Calculated properties

- Cu2Sr5Zn (I4/mcm): r2SCAN meta-GGA formation energy per atom -0.05 eV/atom
- Li2Ni3O14P4 (P21/c): r²SCAN+U me* (DOS) 31 m_e, effective density of states at the conduction band edge at room temperature 4.3e+21 cm^-3, separation between the lowest conduction band and the next one of the same spin 0.00 eV, mh 20 m_e, mh* (DOS) 14 m_e, hole effective density of states (Nv) at room temperature 1.3e+21 cm^-3